Simulation summary

| Formula | Case | Functional | Remark | Energy relative to the polar o-phase (Pca2_1) film [meV per formula unit] |
|---|---|---|---|---|
| monoclinic (P21/c) ZrO2 with Ce on 12.5% of the cation sites | clamped to the polar phase's (001) plane at +2% biaxial strain, in its own lowest orientation, one quasi-random Zr28Ce4O64 cell | DFT (LDA) | not checked against measurements | -45.8 |